First-principles data

[DFT-r2SCAN] MgZn2Se3 in Imm2: shear modulus = 24 GPa, E-modulus = 65 GPa
[DFT-PBEsol] BiNiTe in Pmn21, (110) surface, no spin: workfunction = 4.42 eV
[Meep, on r2SCAN] Pr9Ga4 in #87: photomask dense-line image contrast = 93.3 %, two-pitch best-focus delta of the mask = 12.9 nm
[DFT-HSE06] MgHg4S5 in I-4m2: theoretical band gap Eg = 0.93 eV